Q: What does DFT-r2SCAN give for the V_W–H_i pair in 2H-tungsten diselenide (2H polytype, at the measured lattice, charge -1, C2v symmetry) (remark: the ground state's spin is unsure; may depend on the cell's size and k-points)?
A: The ⟨d(H–W)⟩ over 2 W neighbors of the defect H is 1.857 angstrom and the net spin magnetic moment is 0 μB.